Task: estimate the GFN1-xTB (tight binding) result for MoRu6 (space group C2/m) (-2.4% (001) biaxial strain, out-of-plane dimension fixed).
Answer: energy relative to the unstrained cell 21.72 meV/atom and mean in-plane stress, positive in tension -10.95 GPa

Q: What does DFT-PBEsol give for CoPt6In (space group P4/mmm) (+1% (001) biaxial strain, out-of-plane dimension fixed) (remark: not the ground state)?
A: The energy relative to the unstrained cell is 4.824 meV/atom and the mean in-plane stress, positive in tension is 4.998 GPa.

Task: estimate the PET-OMAD-S (machine-learned potential) result for NbVO5 (space group Cc) (uniaxial [010] strain of +3%).
Answer: energy relative to the unstrained cell 4.290 meV/atom and uniaxial stress, positive in tension 4.074 GPa

Q: What does MACE-MPA-0 (machine-learned potential) give for Ba4NiBiO8 (space group Cmmm) (uniaxial [001] strain of +3%)?
A: The energy relative to the unstrained cell is 4.504 meV/atom and the uniaxial stress, positive in tension is 2.753 GPa.

Q: What does DFT-PBEsol give for TaP (space group I41md) (+1.5% equibiaxial strain in (100))?
A: The energy relative to the unstrained cell is 6.773 meV/atom and the mean in-plane stress, positive in tension is 4.800 GPa.

Task: estimate the PET-OMat-S (machine-learned potential) result for CeCoSb2 (space group P4/nmm) (+1.6% biaxial strain in the (110) plane).
Answer: energy relative to the unstrained cell 5.252 meV/atom and mean in-plane stress, positive in tension 2.201 GPa

Task: estimate the DFT-PBEsol result for Ta2SnO6 (space group C2/c) (-2% uniaxial strain along [010]).
Answer: energy relative to the unstrained cell 2.191 meV/atom and uniaxial stress, positive in tension -2.633 GPa

Task: estimate the MACE-MPA-0 (machine-learned potential) result for Ca2RuCoSn4 (space group Amm2) (+1% equibiaxial strain in (001)).
Answer: energy relative to the unstrained cell 1.984 meV/atom and mean in-plane stress, positive in tension 1.433 GPa

Q: What does WC give for bromellite (BeO) (applied [11-20]–[1-100] shear of +5.4%)?
A: The energy relative to the unstrained cell is 9.573 meV/atom and the shear stress is 8.107 GPa.

Task: estimate the DFT-r2SCAN result for SrSn2Se3 (space group Immm) (ε = +2.4% along [010], all other strain components zero).
Answer: energy relative to the unstrained cell 5.623 meV/atom and uniaxial stress, positive in tension 2.547 GPa

Task: estimate the SevenNet-l3i5 (machine-learned potential) result for ThCu2Sb2 (space group P-3m1) (+0.75% equibiaxial strain in (0001)).
Answer: energy relative to the unstrained cell 0.576 meV/atom and mean in-plane stress, positive in tension 0.514 GPa

Q: What does DFT-r2SCAN give for BaTl2O4 (space group Cmcm) (uniaxial [001] strain of +1%)?
A: The energy relative to the unstrained cell is 0.429 meV/atom and the uniaxial stress, positive in tension is 0.954 GPa.

Q: What does PET-OMat-S (machine-learned potential) give for TaRuCoGa (space group F-43m) (-1% equibiaxial strain in (111))?
A: The energy relative to the unstrained cell is 3.245 meV/atom and the mean in-plane stress, positive in tension is -3.762 GPa.

Task: estimate the MACE-MPA-0 (machine-learned potential) result for La2IrO5 (space group I4/m) (+0.8% equibiaxial strain in (100)).
Answer: energy relative to the unstrained cell 0.989 meV/atom and mean in-plane stress, positive in tension 1.298 GPa

Task: estimate the DFT-PBEsol result for K3TeO3F3 (space group R3) (+1.5% biaxial strain in the (0001) plane).
Answer: energy relative to the unstrained cell 1.269 meV/atom and mean in-plane stress, positive in tension 0.944 GPa

Q: What does rigid-ion Morse (force field) give for ilmenite-type MnGeO3 (space group R-3) (-1.5% biaxial strain in the (0001) plane)?
A: The energy relative to the unstrained cell is 6.498 meV/atom and the mean in-plane stress, positive in tension is -6.715 GPa.